crystal; symmetry; system; method; remark; result
Zn₂In₂S₅; -; neutral vacant Zn site (VZn) (site 2 of 2) in a sheet, periodic cell with 36 atoms; AM05; doubtful; work function 6.6 eV
BaCaAs2; P-6m2; (11-20) surface, 7.1 Å film; HISS+SOC; doubtful: the cells may differ in a second way, such as a distortion that only some of them made, so their differences needn't come from the stated change; ionization energy 2.9 eV
tetragonal BaPt₂As₂; I4/mmm; (100) surface plane, slab thickness = 4.5 Å; r²SCAN+SOC; doubtful: it includes the strain energy of another functional's geometry; surface energy 0.8 J/m2
Sc4HfAl2; R-3m; (0001) surface, 14.5 Å film; DFT-HSE06; -; density of states within about 0.2 eV of the Fermi level 0.839 states/eV per atom
orthorhombic ordered In₀.₂Ga₀.₈Sb; Imm2; (100) surface plane, slab thickness = 8.8 Å; DFT-PBEsol; -; surface energy 0.5 J/m2
CuIrS2; P21/m; -; DFT-PBEsol; doubtful; "mean electronic relative permittivity 14.14; long-wavelength refractive index (mean over directions) 3.761"
cubic WMn₂Al; Fm3̄m; (110) surface plane, slab thickness = 4.1 Å; DFT (LDA); doubtful: it includes the strain energy of another functional's geometry; surface energy 3.2 J/m2
cubic Na₃PoF; Pm3̄m; neutral vacant F site (VF), 40-atom supercell, elemental reference states; DFT-PBEsol; -; formation energy 5.8 eV
MoTlOI4; P1; neutral I-on-Tl antisite, 28-atom cell; DFT (LDA); "not the ground state; doubtful: the moment doesn't fit the electron count, so bands are partly filled on this k-mesh"; theoretical gap between filled and empty levels 0.000 eV
monoclinic Ba₃Pd₃Cu; C2/m; -; MACE-MPA-0 (machine-learned potential); -; formation energy -0.4 eV/atom
clinoenstatite-type MgGeO₃; -; Sc dopant on a Mg site (ScMg) (site 2 of 2), on 1 of 8 sublattice sites; DFT (LDA); doubtful: it includes the strain energy of another functional's geometry; substitution energy -0.7 eV
tetragonal MnIr₂Co; P4/mmm; vanadium dopant on a Mn site, on 1 of 8 sublattice sites; DFT-PBEsol; -; substitution energy -1.1 eV
rhombohedral ordered In₀.₂₅Al₀.₇₅P₀.₅Sb₀.₅; R3m; Sn dopant on a Sb site (SnSb) (next to 4 Al), on 1 of 8 sublattice sites; DFT-r2SCAN; doubtful: the moment doesn't fit the electron count, so bands are partly filled on this k-mesh; "net spin moment of the cell 0.556 μB; largest spin moment on one atom 0.096 μB"
trigonal Au₃Ag₇Sn; P3m1; neutral Sn self-interstitial (Snᵢ), periodic cell with 33 atoms; DFT-r2SCAN; -; density of states within about 0.4 eV of the Fermi level 0.278 states/eV per atom
orthorhombic BaSc₂ZrO₆; Pmn2₁; La dopant on a Ba site (LaBa), on 1 of 4 sublattice sites; r²SCAN+rVV10; doubtful: it includes the strain energy of another functional's geometry; substitution energy 0.3 eV
In4Ga3P2As5; R3m; -; DFT-r2SCAN; -; theoretical gap between filled and empty levels 0.142 eV